First-principles data

| Compound | Space group | System | Functional | WF [eV] |
|---|---|---|---|---|
| Fe5Ir | P4/mmm | (101) surface, 8.0 Å film | PBEsol | 4.28 |
| TeTi2 (110) surface | No. 139 | 12.3 Å film | HISS | 3.53 |